DFT (r2SCAN) predicts that IrSTe (space group Cm) has a density of states N(E) averaged over approximately E$_{F}$ ± 0.2 eV of 0.239 states/eV per atom.

DFT (LDA) predicts that Ta$_{3}$V$_{3}$C$_{2}$N (space group P3) (on the lattice of Ta3Nb3C2N) has a density of states N(E) averaged over approximately E$_{F}$ ± 0.2 eV of 0.524 states/eV per atom.

DFT (PBEsol) predicts that ferric niobate (FeNbO$_{4}$) (space group Cmmm) (+2% biaxial strain in the (001) plane, other dimensions held) (remark: not the ground state; doubtful) has a density of states N(E) averaged over approximately E$_{F}$ ± 0.2 eV of 0.146 states/eV per atom and a spin polarization near the Fermi level of -31.85 %.

SCAN predicts that TaTi$_{3}$Si$_{4}$ (space group Pmmm) (-1.6% uniaxial strain along [100]) has a density of states N(E) averaged over approximately E$_{F}$ ± 0.2 eV of 0.518 states/eV per atom.